Computed values

| Compound | Case | Method | Remark | Result |
|---|---|---|---|---|
| clean (110) surface of tungsten | reaction [C4H3N]H* + Hf(NMe2)4 → [C4H3N]Hf(NMe2)3* + HNMe2 (Hf(NMe2)4 = tetrakis(dimethylamido)hafnium) at a full inhibitor layer of pyrrole (bound by pyrrole → C4H4N* + ½ H2; 4.7 per nm²), supercell area of 1.48 nm² | optB88-vdW//r²SCAN+rVV10 | not checked against measurements; an unconfirmed saddle | transition-state energy (relative to the separated reactants) 0.31 eV; activation barrier (from the adsorbed state) 1.58 eV |
| clean TiN(100) surface | reaction Ru(PhEt)(Et-chd) → Ru(PhEt)* + Et-chd* (Ru(PhEt)(Et-chd) = (1-ethyl-1,4-cyclohexadiene)(ethylbenzene)ruthenium) at a full inhibitor layer of ethanol (bound by EtOH → C2H5O* + ½ H2; 6.7 per nm²), supercell area of 1.78 nm² | rev-vdW-DF2//r²SCAN+rVV10 | not checked against measurements; a surface atom is drawn up, over an unknown barrier; from a constrained structure, not a true saddle | transition-state energy (relative to the separated reactants) 6.39 eV; shift of the transition-state energy by the inhibitor (inhibited less uninhibited surface, each at its best site) 6.00 eV |
| a-Al₂O₃ with an OH site density of 7.2 sites/nm² | reaction [C2H3O2]* + Ru(tmm)(CO)3 → [C2H3O2]Ru(tmm)(CO)2* + CO (Ru(tmm)(CO)3 = tricarbonyl(trimethylenemethane)ruthenium) at a full inhibitor layer of acetic acid (bound by AcOH + OH* → C2H3O2* + H2O; 5.4 per nm²), supercell area of 1.11 nm² | rev-vdW-DF2//r²SCAN+rVV10 | not checked against measurements; an unconfirmed saddle; one patch of a glass that a learned potential made; the reference layer relaxed to a lower form; the slab has a lower form | transition-state energy (relative to the separated reactants) 1.34 eV; activation barrier (from the adsorbed state) 1.77 eV |
| a-SiO₂ with an OH site density of 4.1 sites/nm² | reaction [C4H9O3P]H* + MoOCl4 → [C4H9O3P]MoOCl3* + HCl at a full inhibitor layer of butylphosphonic acid (bound by BuPO3H2 + OH* → PC4H10O3* + H2O; 3.4 per nm²), supercell area of 1.45 nm² | rev-vdW-DF2//r²SCAN+rVV10 | not checked against measurements; an unconfirmed saddle; one patch of a glass that a learned potential made; the slab has a lower form | transition-state energy (relative to the separated reactants) 0.36 eV; activation barrier (from the adsorbed state) 1.04 eV |